Computed values

Task: estimate the GGA-PBEsol result for Co5CuGa4 (110) (space group P4/mmm) (film thickness 4.0 Å).
Answer: magnetic moment per atom 0.5 μB/atom

Task: estimate the optB86b-vdW result for PtNiF2 (space group R-3m).
Answer: magnetic moment per atom 0.5 μB/atom

Q: What does HSE06+D3(BJ) give for a sheet of VTe5 (space group Cmcm) (1 layer)?
A: The magnetic moment per atom is 0.2 μB/atom.

Task: estimate the GGA-PBEsol result for Pd2NiAu (11-20) (space group R-3m) (film thickness 4.1 Å).
Answer: magnetic moment per atom 0.4 μB/atom